Computed values

the aqueous cleavage of the Si-O bond of SiF3-OSiH3 (a cluster model of SiO2) by HF2⁻, 3 further explicit waters, etchant at 1 mol/L, a second alternative to the lowest path found, associative path; LC-ωPBE-D3(BJ)/SMD//B3LYP-D4 (remark: this method missed its lab check; rough, as a constrained structure stands in for a saddle); Gibbs energy of activation at 25 °C taken as the largest increase from the reactants or any preceding minimum: 33.4 kJ mol⁻¹
*RhCl₃ → *RhCl₂ + *Cl on Rh(111) predosed with oxygen to 9.9 atoms nm⁻², 1.01 nm² cell; RPBE//rev-vdW-DF2 (remark: this method puts whole depositions too far uphill; the layer rearranges into a higher form than its reference, and a lower one may exist; the search may have missed a lower arrangement of the layer); ΔEr (each adsorbed species calculated separately): 0.51 eV